Simulation summary

Task: estimate the RPBE//r2SCAN+rVV10 result for the reaction HfBr2* + 2 Cl* → Hf vacancy + HfCl2Br2(g) at a top Hf atom (originally bonded to 4 O and 3 Cl) on chlorinated m-HfO2(-111), Cl areal density 9.2 × 10¹⁴ cm⁻² (1.31 nm^2 surface supercell) (remark: not checked against measurements; includes the strain of a crowded layer; may include a rearrangement of the surface).
Answer: desorption energy of the etch product -0.71 eV

Task: estimate the RPBE//r2SCAN+rVV10 result for the reaction AlH* + 2 F* → Al vacancy + AlHF2(g) at a top Al atom (originally bonded to 2 O and 2 F) on amorphous Al2O3 with 7.2 F per nm² (1.11 nm² cell) (remark: not checked against measurements; one patch of a glass that a learned potential made; the surface is metastable, as it has a lower form).
Answer: desorption energy of the etch product 1.61 eV